Be3Mg3S5Te (space group P3m1)
functional: PBEsol
electron effective mass: 0.60 m₀

Ba3Sc2S6 (space group I4/mmm)
functional: r2SCAN-L
electron effective mass: 1.04 m₀

GaSc2In3N6 (space group P3m1)
functional: r2SCAN+rVV10
electron effective mass: 0.19 m₀

ordered In0.8Al0.2N (space group R3m)
functional: r2SCAN+rVV10+SOC
remark: doubtful: the gap is so narrow that the bands may be inverted
electron effective mass: 0.05 m₀

Al4NP2As (space group P-4m2)
functional: r²SCAN
electron effective mass: 0.24 m₀

ordered Mg0.5Zn0.25Cd0.25S (space group I-4)
functional: LDA+U
electron effective mass: 0.21 m₀

RbTlSiSe3 (space group P1)
functional: r²SCAN
electron effective mass: 0.68 m₀

RbAlSbH (space group P3m1)
functional: WC
electron effective mass: 0.14 m₀

ordered Cs0.5Rb0.5LiSe (space group P4mm)
functional: AM05
electron effective mass: 0.27 m₀

SrNbSbO6 (space group Cm)
functional: r²SCAN
remark: doubtful
electron effective mass: 4.29 m₀

AlB4N5 (space group R3m)
functional: MGGAC
electron effective mass: 0.50 m₀

LuSc3In2N6 (space group P3m1)
functional: HSE06
electron effective mass: 0.39 m₀